{"compound": "α-cristobalite SiO2(101) with 4.9 single silanols per nm²", "system": "band of the Hf-O stretch of OH bonded to Hf (mixed with the bend of OH bonded to Hf; the 2nd highest in wavenumber of 3 such; one mode per cell) at the reacting site before the step Hf-O-H* + AlMe3 → Hf-O-AlMe2* + CH4 (earlier: HfCl4 binds at O-H and loses Cl as HCl, then H2O replaces the grafted group's Cl with OH, releasing HCl (three times)), 1.6 nm² cell", "method": "DFT-PBEsol", "remark": "such values missed their lab check in r2SCAN+rVV10; less sure, as it couples to atoms that were held", "harmonic vibrational wavenumber ν̃ [cm^-1]": 618}
{"compound": "pristine Ir(111) slab", "system": "band of the scissor of CH2 bonded to C and Ir (mixed with the bend of CH bonded to two C and Ru; one mode per cell) at the reacting site after the step Ru(EtCp)2 → C14H17Ru* + H* (Ru(EtCp)2 dissociates at a C-H bond of an ethyl's CH3), 1.0 nm² cell", "method": "DFT-PBEsol", "remark": "such values missed their lab check in r2SCAN+rVV10; the product may have lower forms", "harmonic vibrational wavenumber ν̃ [cm^-1]": 1347}